- Al3Sc (Pm-3m, no. 221), F atoms dispersed at random in the lattice interstices, 2.9 per 100 lattice sites: DFT-PBEsol (remark: the interstitials may not be on their most stable site) shortest distance from F to the nearest F 3.97 Å, shortest distance from F to the nearest Sc 2.32 Å, shortest distance from F to the nearest Al 1.84 Å, shortest distance from Sc to the nearest Sc 4.01 Å, shortest distance from Sc to the nearest Al 2.73 Å, shortest distance from Al to the nearest Al 2.60 Å